Calculated properties

wurtzite GaN (P63mc), Al on Ga's site next to Si on Ga's site, charge +1, Cs symmetry, local vibrational mode: the 9th highest of 9 found about its light atoms, in a phonon gap by DFT (r2SCAN) (remark: its lab check passed, but had no case like this; further local modes may be missing) → ²⁸Si→³⁰Si isotope shift of the harmonic frequency for the defect's Si atom -2.6 cm⁻¹